Computed values

hexagonal Ni₁₆OS₁₅ (P-6m2) / r2SCAN / bulk modulus K: 116 GPa
tetragonal Fe₄KN₄ (I4/m) / r2SCAN / bulk modulus K: 130 GPa
AgAu2O4 (Cmmm) / r2SCAN / bulk modulus K: 60 GPa
TaAu2 (I4/mmm) / r2SCAN / bulk modulus K: 176 GPa
orthorhombic chromium antimony triselenide (Pnma) / r2SCAN+rVV10 / bulk modulus K: 41 GPa
tetragonal CaMg₄Te₅ (I-4) / r2SCAN+rVV10 / bulk modulus K: 36 GPa
tetragonal Mn₄Ni₇Zn (P4/mmm) / r2SCAN / bulk modulus K: 166 GPa
rhombohedral MnTa₄ (R-3m) / r2SCAN / bulk modulus K: 215 GPa